[a mean-field microkinetic model on RPBE//rev-vdW-DF2 (worse than guessing on published processes)] thermal ALD of Rh on Rh(111) from RhCl3, then (CH3)2NNH2, doses: 10 Pa for 2 s then 100 Pa for 10 s, with 5 s purges (remark: this model missed its lab check; no growth of Rh; that may be false, as this functional puts deposition too far uphill): net Rh growth per cycle (100 °C) = 0.0095 atoms/nm²
[a mean-field microkinetic model on r2SCAN+rVV10//rev-vdW-DF2 (worse than guessing on published processes)] thermal ALD of RhSi on Si-terminated MnP-type RhSi(011) (axes b < a < c) from Rh(acac)3, then SiCl4, then H2, doses: 10 Pa for 2 s then 100 Pa for 10 s then 100 Pa for 10 s, with 5 s purges, acac: acetylacetonate (remark: this model missed its lab check; growth from the precursor alone may be false; the model has no sink for the precursor's carbon, so any that stays limits growth; no growth of RhSi, with solid SiO2 favoured; that may be false, as this functional puts deposition too far uphill; not yet steady): net Rh growth per cycle (200 °C) = 0.00 atoms/nm², net Si growth per cycle (200 °C) = 0.00 atoms/nm²